Simulation summary

1. BaPr$_2$CoS$_5$ [I4/mcm, #140], at a temperature of 300 K: r2SCAN meta-GGA phonon frequency below which 50% of the heat is carried for a grain size of 100 nm 50 cm⁻¹, phonon frequency below which 90% of the heat is carried for a grain size of 100 nm 154 cm⁻¹
2. FeScTeO6 [P42nm], at 300 K: r²SCAN+U phonon frequency below which 50% of the heat is carried for a grain size of 100 nm 109 cm⁻¹, phonon frequency below which 90% of the heat is carried for a grain size of 100 nm 253 cm⁻¹
3. LiBa2ReN4 [P21/m], at 600 K: r2SCAN meta-GGA phonon frequency below which 50% of the heat is carried for a grain size of 100 nm 53 cm⁻¹, phonon frequency below which 90% of the heat is carried for a grain size of 100 nm 389 cm⁻¹
4. MgPTe3 [C2/m], at 600 K: r²SCAN+rVV10 phonon frequency below which 50% of the heat is carried for a grain size of 100 nm 35 cm⁻¹, phonon frequency below which 90% of the heat is carried for a grain size of 100 nm 69 cm⁻¹
5. defect chalcopyrite ZnGa2Te4 [I-4], at 300 K: r²SCAN+rVV10 phonon frequency below which 50% of the heat is carried for a grain size of 100 nm 41 cm⁻¹, phonon frequency below which 90% of the heat is carried for a grain size of 100 nm 75 cm⁻¹
6. CaZrO$_3$ (calcium zirconium oxide) [Cmcm, #63], at a temperature of 300 K: r2SCAN meta-GGA phonon frequency below which 50% of the heat is carried for a grain size of 100 nm 129 cm⁻¹, phonon frequency below which 90% of the heat is carried for a grain size of 100 nm 329 cm⁻¹
7. Zn$_2$(SO$_3$)(SO$_4$) [P$\bar{1}$, #2], at a temperature of 300 K: r2SCAN meta-GGA phonon frequency below which 50% of the heat is carried for a grain size of 100 nm 51 cm⁻¹, phonon frequency below which 90% of the heat is carried for a grain size of 100 nm 267 cm⁻¹
8. LaCuO$_3$ [Pbcm, #57], at a temperature of 600 K: r2SCAN meta-GGA phonon frequency below which 50% of the heat is carried for a grain size of 100 nm 72 cm⁻¹, phonon frequency below which 90% of the heat is carried for a grain size of 100 nm 255 cm⁻¹